Simulation summary

| Formula | Space group | Case | Method | Distance from the B atom to its nearest neighbour, Se (charge +1) [Å] | Displacement of the B atom from the lattice site (charge +1) [Å] | Distance from the B atom to its nearest neighbour, Zn (charge -1) [Å] | Displacement of the B atom from the lattice site (charge -1) [Å] |
|---|---|---|---|---|---|---|---|
| ordered Mg$_{0.25}$Zn$_{0.75}$Se | P-43m | B-for-Mg substitution, alloy with an ordered atomic arrangement | DD-RSH-CAM | 2.11 | 0.04 | 2.08 | 1.22 |